Computed values

Ti2NbAl9 [Immm], neutral Al vacancy (site 3 of 4), 36-atom cell, from the pure elements; DFT-PBEsol; E_f 2.8 eV
Ti10Ge3Si3 [P-62m], neutral Ti vacancy (5-fold site), 32-atom cell, from the pure elements; PET-OMat-S (machine-learned potential); E_f 3.1 eV
Ga6AlAs6Sb [R3m], neutral As on the Ga site (site 3 of 6), 42-atom cell, from the pure elements; DFT (LDA) (remark: doubtful: it includes the strain energy of another functional's geometry); E_f 2.0 eV
Hf4FeZn3 [P4/mmm], neutral Fe-on-Hf antisite (8-fold site), 32-atom cell, from the pure elements; DFT-r2SCAN (remark: doubtful: it includes the strain energy of another functional's geometry); E_f 2.0 eV
RuNiGaAl [Pmmm], neutral Ru on the Ni site, 32-atom cell, from the pure elements; DFT-r2SCAN; E_f -0.1 eV
Cd4STe3 [P-4m2], neutral Cd vacancy (next to 2 S and 2 Te), 32-atom cell, from the pure elements; r2SCAN+D4; E_f 3.2 eV
Mg2Tl [P31m], neutral Tl vacancy (site 1 of 2), 54-atom cell, Mg-rich; DFT-PBEsol; E_f 0.5 eV
NaY2AgSe4 [P2/m], neutral Ag on the Y site (site 1 of 2), 32-atom cell, from the pure elements; DFT (LDA) (remark: doubtful: it includes the strain energy of another functional's geometry); E_f 5.7 eV
TaW3S5Se3 [Cm], neutral S on the Se site (site 1 of 3), 24-atom cell, from the pure elements; vdW-DF-cx (remark: doubtful: it includes the strain energy of another functional's geometry); E_f -0.8 eV
CaMg2LaAg4 [R-3m], neutral Mg-on-La antisite, 32-atom cell, from the pure elements; vdW-DF2 (remark: doubtful: it includes the strain energy of another functional's geometry); E_f 0.2 eV
SiAsS, neutral As vacancy in a sheet, 36-atom cell, from the pure elements; DFT-r2SCAN; E_f 2.0 eV
CoNiSi4 [Pmmn], neutral H interstitial, 24-atom cell, from the pure elements; PET-MAD-S 1.6 (machine-learned potential); E_f 1.3 eV
Ti2WTa2C5 [R3m], neutral C vacancy (next to 3 Ta and 3 W), 40-atom cell, from the pure elements; r2SCAN+SOC (remark: doubtful: it includes the strain energy of another functional's geometry); E_f -0.3 eV
Y3Pd2In3 [P31m], neutral Y on the In site, 24-atom cell, from the pure elements; OFR2 (remark: doubtful: it includes the strain energy of another functional's geometry); E_f 0.7 eV
La3Cu4Zn7 [C2/m], neutral Zn on the Cu site (5-fold site), 28-atom cell, from the pure elements; DFT-PBEsol (remark: doubtful: it relaxed to a cell whose proportions differ from the given one's by over 8%); E_f -0.2 eV
In3GaAl3N7 [Cm], neutral N self-interstitial, 42-atom cell, from the pure elements; MS0 (remark: doubtful: it includes the strain energy of another functional's geometry); E_f 3.6 eV
Li2AgBiCl6 [R3], neutral Li interstitial, 30-atom cell, from the pure elements; vdW-DF-cx (remark: doubtful: it includes the strain energy of another functional's geometry); E_f -1.1 eV
InGa5N5As [Cm], neutral Cu interstitial, 36-atom cell, from the pure elements; DFT-HSE06 (remark: doubtful: it includes the strain energy of another functional's geometry); E_f 2.6 eV
InGa7P7As [Cm], neutral As self-interstitial, 32-atom cell, from the pure elements; PET-OMat-S (machine-learned potential); E_f 3.2 eV
In3AlAs4 [P3m1], neutral In on the Al site, 32-atom cell, from the pure elements; PET-MAD-S 1.6 (machine-learned potential); E_f 0.3 eV
TaNb3Mo4 [Pmmm], neutral Mo vacancy (next to 4 Nb and 4 Ta), 32-atom cell, from the pure elements; DFT-PBEsol; E_f 3.4 eV
LaV2Si2C [P4/mmm], neutral vanadium vacancy, 24-atom cell, from the pure elements; DFT-PBEsol; E_f 4.0 eV
YHfCoAs2 [P63mc], neutral As vacancy (3-fold site), 30-atom cell, from the pure elements; DFT-HSE06 (remark: doubtful: it includes the strain energy of another functional's geometry); E_f 5.0 eV
LaPdAuAg [R3m], neutral Au vacancy, 32-atom cell, from the pure elements; PET-MAD-S 1.6 (machine-learned potential); E_f 1.3 eV